Simulation summary

At the HSE level, an O vacancy near the interface of amorphous SiO2 on amorphous InGaZnO4 (5.9 Å into the amorphous SiO2 from interface 2, total charge 0, reaction: Si-Si + HF → Si-F + H-Si) (remark: one path at one site in one model; not checked against measurements) shows an activation energy for the reverse reaction, E$_{a}$,r of 2.01 eV.